DFT results

alpha-aluminium oxide, defect pair of a zinc-for-aluminum substitution and a zinc-for-aluminum substitution, charge +1, spin 3/2, about C1 symmetry, nucleus: Al with 6 O at 1.83 to 1.98 Å, 1.95 Å from the atom with the most spin by HSE06 (remark: the ground state is unsure; the isotropic part lacks core polarization) → principal ²⁷Al hyperfine coupling of smallest magnitude -8.43 MHz, intermediate-magnitude principal component of A(²⁷Al) -8.63 MHz, ²⁷Al principal hyperfine constant Aii (largest in magnitude) -9.00 MHz
aluminum nitride, defect pair of a titanium-for-aluminum substitution and a scandium-for-aluminum substitution, charge -1, spin 1, about Cs symmetry, nucleus: Al with 4 N at 1.85 to 1.92 Å, 3.27 Å from the atom with the most spin, mean of 2 alike by HSE06 (remark: the isotropic part lacks core polarization) → principal ²⁷Al hyperfine coupling of smallest magnitude 2.25 MHz, intermediate-magnitude principal component of A(²⁷Al) 2.65 MHz, ²⁷Al principal hyperfine constant Aii (largest in magnitude) 3.46 MHz
monoclinic hafnium dioxide, defect pair of an yttrium-for-hafnium substitution and an aluminum-for-hafnium substitution, charge -1, spin 1/2, about C1 symmetry, nucleus: Al with 6 O at 1.85 to 2.16 Å, part of the defect, 1.88 Å from the atom with the most spin by HSE06 (remark: this charge is never the stable one; the isotropic part lacks core polarization) → principal ²⁷Al hyperfine coupling of smallest magnitude -11.5 MHz, intermediate-magnitude principal component of A(²⁷Al) -13.6 MHz, ²⁷Al principal hyperfine constant Aii (largest in magnitude) -14.2 MHz
sinoite (disilicon dinitride oxide), defect pair of nitrogen on the oxygen site and an aluminum-for-silicon substitution, charge 0, spin 1, about C1 symmetry, nucleus: Al with 4 N at 1.78 to 1.88 Å, part of the defect, 1.88 Å from the atom with the most spin by HSE06 (remark: the isotropic part lacks core polarization) → principal ²⁷Al hyperfine coupling of smallest magnitude -17.6 MHz, intermediate-magnitude principal component of A(²⁷Al) -21.0 MHz, ²⁷Al principal hyperfine constant Aii (largest in magnitude) -21.1 MHz